The reaction Ru(EtCp)2 → C14H17Ru* + H* (by C-H scission; Ru(EtCp)2 = bis(ethylcyclopentadienyl)ruthenium) at a full inhibitor layer of diethyl disulfide (bound by Et2S2 → 2 C2H5S*; 2.5 per nm²), less one molecule per cell, on bare Ru(0001) (1.57 nm² cell, gas at 10 Pa) was studied in transition-state theory on rev-vdW-DF2//r2SCAN+rVV10 (remark: not checked against measurements; assumes that the H is carried off; with estimated vibrations), where its lg(r_net / s⁻¹) per site, competing pathways excluded, T = 150 °C equals 4.2, its lg(r_net / s⁻¹) per site, competing pathways excluded, T = 250 °C equals 4.1 and its lg(r_net / s⁻¹) per site, competing pathways excluded, T = 350 °C equals 3.9. The reaction N-H* + Ru(EtCp)(dmpd) → N-Ru(EtCp)* + Hdmpd (Ru(EtCp)(dmpd) = (2,4-dimethylpentadienyl)(ethylcyclopentadienyl)ruthenium) at a full inhibitor layer of acetic acid (bound by AcOH + NH2* → C2H3O2* + NH3; 4.3 per nm²) on amorphous Si3N4 with 4.3×10¹⁴ cm⁻² NH2 and 4.3×10¹⁴ cm⁻² NH (10 Pa gas pressure, 1.16 nm² cell) was studied in transition-state theory on ωB97M-V//r2SCAN+rVV10 (remark: not checked against measurements; from a constrained structure, not a true saddle; its edge-sharing tetrahedra may be unusually reactive; one patch of a glass that a learned potential made; the slab has a lower form; with estimated vibrations), where its lg(r_net / s⁻¹) per site, competing pathways excluded, T = 150 °C equals -23.1, its lg(r_net / s⁻¹) per site, competing pathways excluded, T = 250 °C equals -18.8 and its lg(r_net / s⁻¹) per site, competing pathways excluded, T = 350 °C equals -15.9. The reaction Ru(tmm)(CO)3 → Ru(tmm)(CO)2* + CO (Ru(tmm)(CO)3 = tricarbonyl(trimethylenemethane)ruthenium) at a full inhibitor layer of aniline (bound by aniline + OH* → C6H6N* + H2O; 4.2 per nm²), less one molecule per cell, on amorphous HfO2 with 6.7 OH per nm² (1.19 nm² cell, gas at 10 Pa) was studied in transition-state theory on HSE06-D3(BJ)//r2SCAN+rVV10 (remark: not checked against measurements; from a constrained structure, not a true saddle; one patch of a glass that a learned potential made; with estimated vibrations), where its lg(r_net / s⁻¹) per site, competing pathways excluded, T = 150 °C equals -24.5, its lg(r_net / s⁻¹) per site, competing pathways excluded, T = 250 °C equals -19.9 and its lg(r_net / s⁻¹) per site, competing pathways excluded, T = 350 °C equals -16.8. The reaction AlMe2(OiPr) → AlMe2* + OiPr* (AlMe2(OiPr) = isopropoxodimethylaluminium) on TiN (100), bare (10 Pa gas pressure, 1.16 nm² cell) was studied in transition-state theory on rev-vdW-DF2//r2SCAN+rVV10 (remark: this method missed its lab check on sticking probabilities; a structure isn't fully relaxed; the product can fall back, so it assumes a further step that takes 1 s; with estimated vibrations), where its lg(r_net / s⁻¹) per site, competing pathways excluded, T = 150 °C equals -17.0, its lg(r_net / s⁻¹) per site, competing pathways excluded, T = 250 °C equals -13.9, its lg(r_net / s⁻¹) per site, competing pathways excluded, T = 350 °C equals -11.8 and its lg(r_net / s⁻¹) per site, competing pathways excluded, T = 450 °C equals -10.4. Within transition-state theory on HSE06-D3(BJ)//r2SCAN+rVV10, the reaction Ru(C6H6)(chd) → Ru(C6H6)* + chd (with further changes of bonds; Ru(C6H6)(chd) = (benzene)(1,3-cyclohexadiene)ruthenium) on a-SiO2 (4.1 OH/nm²) (10 Pa gas pressure, 1.45 nm² cell) (remark: r2SCAN+rVV10 missed its lab check on sticking probabilities; a lower path may exist; an upper limit; one patch of a glass that a learned potential made; other bonds change too; the adsorbed product is no minimum; the products lie above the transition state; the slab has a lower form) is found to have a lg(r_net / s⁻¹) per site, competing pathways excluded, T = 150 °C of -9.1, a lg(r_net / s⁻¹) per site, competing pathways excluded, T = 250 °C of -7.5, a lg(r_net / s⁻¹) per site, competing pathways excluded, T = 350 °C of -6.5 and a lg(r_net / s⁻¹) per site, competing pathways excluded, T = 450 °C of -5.7. The reaction Hf(NMe2)4 → C8H23HfN4* + H* (by C-H scission; Hf(NMe2)4 = tetrakis(dimethylamido)hafnium) at a full inhibitor layer of diethyl sulfide (bound by Et2S → C4H9S* + ½ H2; 2.7 per nm²) on bare Cu(111) (1.48 nm² cell, gas at 10 Pa) was studied in transition-state theory on r2SCAN+rVV10 (remark: not checked against measurements; a product has no bond to the surface, and might desorb; assumes that the H is carried off; the inhibitors move aside, over an unknown barrier; with estimated vibrations), where its lg(r_net / s⁻¹) per site, competing pathways excluded, T = 150 °C equals -15.4, its lg(r_net / s⁻¹) per site, competing pathways excluded, T = 250 °C equals -13.5 and its lg(r_net / s⁻¹) per site, competing pathways excluded, T = 350 °C equals -12.2. The reaction Ru(CO)3(tmm·H)* + H2 → Ru(CO)2(tmm·H)(H2)* + CO on a-Al2O3 with chemisorbed Ru(CO)3(tmm·H) (OH: 7.2 nm⁻², bound through O, formed from Ru(tmm)(CO)3 + O-H*) (10 Pa gas pressure, 1.11 nm² cell) was studied in transition-state theory on HSE06-D3(BJ)//r2SCAN+rVV10 (remark: not checked against measurements; a higher saddle may lie on the way; a lower path may exist; one patch of a glass that a learned potential made; the ligand could probably leave far faster unaided; the precursor's own reaction is doubtful; the saddle covers only part of the step; the saddle may be that of another motion; the slab has a lower form; with estimated vibrations), where its lg(r_net / s⁻¹) per site, competing pathways excluded, T = 150 °C equals -9.3, its lg(r_net / s⁻¹) per site, competing pathways excluded, T = 250 °C equals -6.3, its lg(r_net / s⁻¹) per site, competing pathways excluded, T = 350 °C equals -4.3 and its lg(r_net / s⁻¹) per site, competing pathways excluded, T = 450 °C equals -2.8. Within transition-state theory on r2SCAN+rVV10, the reaction Mo(CO)6 → Mo(CO)5* + CO* at a full inhibitor layer of hexafluoroacetylacetone (enol) (bound by Hhfac → C5HO2F6* + ½ H2; 2.6 per nm²) on bare Mo(110) (1.54 nm² cell, gas at 10 Pa) (remark: not checked against measurements; from a constrained structure, not a true saddle; the inhibitors move aside, over an unknown barrier; the top may be a constrained point on the way into the layer; with estimated vibrations) is found to have a lg(r_net / s⁻¹) per site, competing pathways excluded, T = 150 °C of -36.2, a lg(r_net / s⁻¹) per site, competing pathways excluded, T = 250 °C of -29.7 and a lg(r_net / s⁻¹) per site, competing pathways excluded, T = 350 °C of -25.2. The reaction MoCl5 → MoCl4* + Cl* at a full inhibitor layer of isopropanol (bound by iPrOH → C3H7O* + ½ H2; 4.0 per nm²), less one molecule per cell, on bare W(110) slab (10 Pa gas pressure, 1.48 nm² cell) was studied in transition-state theory on r2SCAN+rVV10 (remark: not checked against measurements; from a constrained structure, not a true saddle; other bonds change too; the inhibitors move aside, over an unknown barrier; with estimated vibrations), where its lg(r_net / s⁻¹) per site, competing pathways excluded, T = 250 °C equals 4.1, its lg(r_net / s⁻¹) per site, competing pathways excluded, T = 400 °C equals 4.1 and its lg(r_net / s⁻¹) per site, competing pathways excluded, T = 550 °C equals 4.0.